DFT results

Crystal & Case & Functional & Remark & Clamped-ion elastic constant C33 [GPa] \\
\hline
Hf0.5Zr0.5O2:Sc (Pca2₁, 12.5% cation-site substitution, 3.12% of O sites vacant for charge balance) & single-domain (001) epitaxial film at 0% in-plane biaxial strain, single Hf14Zr14Sc4O62 SQS, 1 ∥ long axis, 3 ∥ polarization defined relative to the fluorite phase & r2SCAN+rVV10 & - & 443 \\
Ce-alloyed polar Pca2₁ HfO2 with Ce on 6.25% of cation sites & single-domain (111) epitaxial film at +3% in-plane biaxial strain, single Hf30Ce2O64 SQS, 1 ∥ long axis, 3 ∥ polarization defined relative to the fluorite phase & r2SCAN+rVV10 & - & 420 \\
polar orthorhombic (Pca21) Hf0.5Zr0.5O2 with Mg on 3.12% of the cation sites and compensating vacancies on 1.56% of the O sites & (001) film at -3% biaxial strain, one quasi-random Zr16Hf15MgO63 cell, single domain, axis 1 the long one and 3 along the polarization as counted from fluorite & r2SCAN+rVV10 & - & 459 \\
ZrO2:Mg (Pca2₁, 9.38% cation-site substitution, 4.69% of O sites vacant for charge balance) & σ = 0, Zr29Mg3O61 SQS (one configuration), monodomain, direction 1 = longest axis, direction 3 = +P defined from the fluorite structure & r2SCAN+rVV10 & a more distorted form of the stress-free polar phase is lower & 422 \\
wurtzite AlN with Sc on 50% of the cation sites, with the dopants filling whole columns along c & stress-free, Al24Sc24N48 cell, single domain & r2SCAN+rVV10 & - & 318 \\
wurtzite ZnO alloyed with Be at 50% of the cation sites & cell and ions relaxed to zero stress, one Zn24Be24O48 SQS cell, single ferroelectric domain & r2SCAN+rVV10 & - & 397 \\